Q: What does HISS give for rhombohedral Hf2MnCo3 [R-3m]?
A: The average DOS within approximately ±0.4 eV of the Fermi level is 0.374 states/eV per atom, the spin polarization around the Fermi energy is 2.14 % and the maximum spin magnetic moment on a single atom is 3.524 μB.

Q: What does DFT (PBEsol) give for a neutral Al-on-Ni antisite (site 2 of 3) in monoclinic Rh2Ni5Al7 [P2/m] (periodic cell with 28 atoms)?
A: The average DOS within approximately ±0.4 eV of the Fermi level is 0.398 states/eV per atom.

Q: What does BEEF-vdW give for a neutral Zn-on-Ru antisite (next to 6 Ru, 6 Si and 2 Zn) in Ru6ZnSi5 [C2/m] (24-atom cell)?
A: The average DOS within approximately ±0.4 eV of the Fermi level is 0.260 states/eV per atom.

Task: estimate the HSE06 hybrid DFT result for a neutral missing As atom (next to 4 B) in monoclinic InB5P3As3 [Cm] (periodic cell with 36 atoms).
Answer: average DOS within approximately ±0.4 eV of the Fermi level 0.136 states/eV per atom

Q: What does DFT (PBEsol) give for a neutral Pt-on-Ir antisite in tetragonal Y2IrPt3Al4 [P-4m2] (periodic cell with 40 atoms)?
A: The average DOS within approximately ±0.4 eV of the Fermi level is 0.548 states/eV per atom.

Task: estimate the HSE06 hybrid DFT result for a neutral missing Ag atom in tetragonal Sr2AgZn [P4/mmm] (periodic cell with 32 atoms).
Answer: average DOS within approximately ±0.4 eV of the Fermi level 0.654 states/eV per atom

Q: What does HSEsol give for trigonal Zr3Ti3FeSe2 [P31m]?
A: The average DOS within approximately ±0.4 eV of the Fermi level is 0.470 states/eV per atom.

Task: estimate the r2SCAN meta-GGA result for trigonal PdNi2InSb [P3m1].
Answer: average DOS within approximately ±0.4 eV of the Fermi level 0.505 states/eV per atom

Q: What does TM give for tetragonal NbV4Fe5 [P4/mmm] (remark: doubtful)?
A: The average DOS within approximately ±0.4 eV of the Fermi level is 1.075 states/eV per atom, the spin polarization around the Fermi energy is 36.92 % and the maximum spin magnetic moment on a single atom is 1.615 μB.

Q: What does HSE06 hybrid DFT give for a neutral Rh vacancy in TiRh2Al8 [Immm] (33-atom cell)?
A: The average DOS within approximately ±0.4 eV of the Fermi level is 0.273 states/eV per atom.

Task: estimate the AM05 result for orthorhombic SrPtZn [Pnma].
Answer: average DOS within approximately ±0.4 eV of the Fermi level 0.357 states/eV per atom

Task: estimate the r2SCAN meta-GGA result for rhombohedral Cr3N2 [R-3c].
Answer: average DOS within approximately ±0.4 eV of the Fermi level 0.978 states/eV per atom

Task: estimate the HSE06+D3(BJ) result for neutral interstitial O in hexagonal HfTe2 [P6_3mc] (periodic cell with 24 atoms).
Answer: average DOS within approximately ±0.4 eV of the Fermi level 0.075 states/eV per atom

Task: estimate the r²SCAN+SOC result for tetragonal CuNi5Te8 [I-4m2].
Answer: average DOS within approximately ±0.4 eV of the Fermi level 0.595 states/eV per atom

Q: What does r2SCAN meta-GGA give for a neutral Se-on-Te antisite (site 1 of 2) in Sc6Si2Te3Se [P-1] (36-atom cell)?
A: The average DOS within approximately ±0.4 eV of the Fermi level is 0.365 states/eV per atom.

Task: estimate the DFT (PBEsol) result for a neutral missing C atom (site 5 of 5) in triclinic ordered Ta0.5Nb0.5C [P-1] (periodic cell with 32 atoms).
Answer: average DOS within approximately ±0.4 eV of the Fermi level 0.349 states/eV per atom

Task: estimate the DFT (PBEsol) result for a substitutional Ag impurity at the Ta site in AlB2-type TaB2 (1 out of 24).
Answer: average DOS within approximately ±0.4 eV of the Fermi level 0.305 states/eV per atom

Q: What does r²SCAN+rVV10 give for a substitutional Mn impurity at the Bi site (site 2 of 2) in tetragonal Ba8Bi5Te [I-4] (1 out of 10)?
A: The average DOS within approximately ±0.4 eV of the Fermi level is 0.218 states/eV per atom, the spin polarization around the Fermi energy is -25.87 %, the total spin magnetic moment of the cell is 5.964 μB and the maximum spin magnetic moment on a single atom is 5.225 μB.

Q: What does r2SCAN meta-GGA give for tetragonal Ca5LaAg4Ga2 [I4mm] (two widely spaced dopants)?
A: The average DOS within approximately ±0.4 eV of the Fermi level is 0.627 states/eV per atom.

Task: estimate the r²SCAN+D3(BJ)-ATM+SOC result for a neutral missing Sb atom in tetragonal YCu2Sb2S2O4 [I4/mmm] (periodic cell with 44 atoms).
Answer: average DOS within approximately ±0.4 eV of the Fermi level 0.354 states/eV per atom

Task: estimate the DFT-LDA result for a substitutional Cr impurity at the Mo site (site 1 of 2) in δ3-MoN (1 out of 16).
Answer: average DOS within approximately ±0.4 eV of the Fermi level 0.411 states/eV per atom

Q: What does MGGAC give for hexagonal Ti6Ge2Pt [P-62m]?
A: The average DOS within approximately ±0.4 eV of the Fermi level is 0.903 states/eV per atom.

Q: What does r2SCAN meta-GGA give for a neutral missing Al atom in orthorhombic FeAl [Imma] (periodic cell with 36 atoms)?
A: The average DOS within approximately ±0.4 eV of the Fermi level is 0.607 states/eV per atom, the spin polarization around the Fermi energy is -50.20 %, the total spin magnetic moment of the cell is 38.91 μB and the maximum spin magnetic moment on a single atom is 2.542 μB.

Q: What does optB86b-vdW give for Pd2NiZn [Fm-3m]?
A: The average DOS within approximately ±0.4 eV of the Fermi level is 1.237 states/eV per atom, the spin polarization around the Fermi energy is -42.23 % and the maximum spin magnetic moment on a single atom is 0.459 μB.